DFT results

Crystal & Symmetry & System & Functional & Remark & ⁶⁹Ga quadrupole coupling constant [MHz] & net spin within the atom's Voronoi cell [electrons] \\
\hline
wurtzite GaN & P63mc & Ca on Ga's site next to Fe on Ga's site, charge +1, spin 5/2, about Cs symmetry, nucleus: Ga with 4 N at 1.92 to 1.97 Å, 6.24 Å from the atom with the most spin, mean of 2 alike & DD-PBE0 on HSE06 geometries & the ground state is unsure & 22.2 & -0.007 \\